Simulation summary

At the DFT-r2SCAN level, tetragonal YCdCu [I4mm] shows a density of 7.089 g/cm³, a mean distance to the nearest neighbour of 2.847 Å, a lattice constant a of 3.392 Å, a lattice constant c of 10.79 Å and a mean distance from the Cd site to its 14 nearest neighbours of 3.206 Å.
At the DFT-r2SCAN level, tetragonal BaRuAs [P4/nmm] (-1% biaxial strain in the (001) plane) shows a volume of 28.8 Å³ per atom.
At the vdW-DF-C09 level, rhombohedral HgIn4Sb4Se [R3m] (remark: doubtful: it includes the strain energy of another functional's geometry) shows a formation energy of -0.09 eV per atom.
At the DFT-HSE06 level, SrYAuSTe2 [Cmcm] (on the lattice of SrLaAuSTe2) shows a calculated smallest direct gap of 1.611 eV.
According to DFT-PBEsol, alpha-WO3 [P4/ncc] (-1% biaxial strain in the (001) plane) has a highest zone-centre vibration of the computed cell of 1059 cm⁻¹, an energy relative to the unstrained cell of 1.183 meV/atom and a mean in-plane stress, positive in tension of -1.435 GPa.
According to DFT-HSE06, tetragonal Mg3RhAg2 [P4/mmm] has a lowest optical phonon at the zone centre (negative if imaginary) of 75.09 cm⁻¹.
At the Stillinger-Weber (force field) level, rhombohedral Hg3S2Te [R3m] (remark: without LO-TO splitting) shows a highest zone-center phonon of 338 cm⁻¹.
At the DFT-r2SCAN level, triclinic Li2CaMgBr5Cl [P1] shows a volume of 25.4 Å³ per atom.
At the DFT-HSE06 level, tetragonal EuLiSF [P4/nmm] shows a volume of 17.4 Å³ per atom.
According to DFT-PBEsol, trigonal TiSi2C3 [P3m1] has a hole mass (harmonic mean over directions) of 0.744 m_e, a shear modulus (Hill average) of 80.48 GPa, a Young's modulus (Hill average) of 212.9 GPa, an elastic constant C11 of 390.4 GPa and an elastic constant C12 of 113.9 GPa.
At the PET-OMat-S (machine-learned potential) level, orthorhombic Ti2RuSi2 [Immm] (-0.8% biaxial strain in the (001) plane) shows an energy relative to the unstrained cell of 2.565 meV/atom and a mean in-plane stress, positive in tension of -3.551 GPa.
According to DFT-HSE06, rhombohedral ZnIn2HfO6 [R3] (on the lattice of ZnIn2GeO6) has a calculated band gap of 4.14 eV.
At the DFT-PBEsol level, trigonal Zr3NiIn2 [P-3m1] shows a lowest optical phonon at the zone centre (negative if imaginary) of -127.9 cm⁻¹.
According to DFT-PBEsol, K3Ag3Bi2 [R-3m] has an electron effective mass of 0.20 electron masses.
At the DFT-r2SCAN level, rhombohedral Ga3Al2As4Sb [R3m] shows a lattice constant a of 4.078 Å, a lattice constant c of 49.94 Å, a density of 4.741 g/cm³ and a mean distance to the nearest neighbour of 2.471 Å.
At the DFT-PBEsol level, Ta2Mo2CN [Imm2] shows a formation energy of -0.53 eV per atom.
At the DFT-PBEsol level, cubic Zr6AgGa [Pm-3] shows a lowest optical phonon at the zone centre (negative if imaginary) of 110.5 cm⁻¹, an electron-phonon coupling constant λ of 0.627 and an electrons' mean free path at 300 K of 4.744 nm.
According to MACE-MPA-0+D3(BJ) (machine-learned potential), rhombohedral Ba3NiO4 [R-3c] (-2.4% uniaxial strain along [11-20]) has a volume of 18.6 Å³ per atom.
According to DFT (LDA), trigonal TaMo3N4 [P-3m1] has a formation energy of -0.97 eV per atom.
According to DFT-HSE06, Sc3InN4 [P4/mmm] (+1.5% uniaxial strain along [001], other dimensions held) has a calculated smallest direct gap of 1.410 eV.
According to DFT-r2SCAN, cubic ScTiAl4 [F-43m] (remark: without LO-TO splitting) has a highest zone-center phonon of 523 cm⁻¹.
According to DD-PBE0+SOC, BaSnS2 [Pm] has a calculated band gap of 1.33 eV. Measurements on BaSnS2 (monoclinic, P21/c) find a band gap of 2.4 eV.
At the DFT-PBEsol level, tetragonal La4Au3Zn [P4/mmm] (at 8 GPa) shows a calculated band gap of 0.00 eV.
At the DFT-PBEsol level, orthorhombic SrAl2S4 [Cccm] shows a calculated band gap of 3.80 eV.